Within r²SCAN + spin-orbit coupling, mobile holes (h⁺) in WMoSe<sub>4</sub> [P-6m2] (remark: The undoped crystal's own electrons and holes change the coefficient by 10 μV/K or more up to 10¹⁸ per cm³ at 900 K, and the second set's often at heavier doping and lower temperature too. Those values hang on the gap, and on giving electrons and holes the same relaxation time. r2SCAN usually makes a gap too narrow. HSE06 gives these bands a gap of 1.30 eV) is found to have a maximum PF/τ at room temperature of 7.1 ×10¹⁰ W/(m K² s), a maximum PF/τ at 600 K of 16 ×10¹⁰ W/(m K² s) and a maximum PF/τ at 900 K of 26 ×10¹⁰ W/(m K² s). Within HSE06 + spin-orbit coupling, electrons as charge carriers in tetragonal dicopper sulfide is found to have a maximum PF/τ at room temperature with a Seebeck coefficient of at least 100 μV/K in magnitude of 2.5 ×10¹⁰ W/(m K² s) and a maximum PF/τ at 600 K with a Seebeck coefficient of at least 100 μV/K in magnitude of 13 ×10¹⁰ W/(m K² s). Mobile holes (h⁺) in LaAuO<sub>3</sub> [Pbcm] was studied in r²SCAN + spin-orbit coupling, where its maximum PF/τ at room temperature equals 21 ×10¹⁰ W/(m K² s), its maximum PF/τ at 600 K equals 26 ×10¹⁰ W/(m K² s) and its maximum PF/τ at 900 K equals 27 ×10¹⁰ W/(m K² s). Mobile holes (h⁺) in Rb<sub>2</sub>TeSe<sub>2</sub> [Cmc2<sub>1</sub>] was studied in r²SCAN + spin-orbit coupling (remark: The undoped crystal's own electrons and holes change the coefficient by 10 μV/K or more up to 10¹⁹ per cm³ at 900 K, and the second set's often at heavier doping and lower temperature too. Those values hang on the gap, and on giving electrons and holes the same relaxation time. r2SCAN usually makes a gap too narrow. HSE06 gives these bands a gap of 1.41 eV), where its maximum PF/τ at room temperature equals 8.9 ×10¹⁰ W/(m K² s), its maximum PF/τ at 600 K equals 17 ×10¹⁰ W/(m K² s) and its maximum PF/τ at 900 K equals 21 ×10¹⁰ W/(m K² s).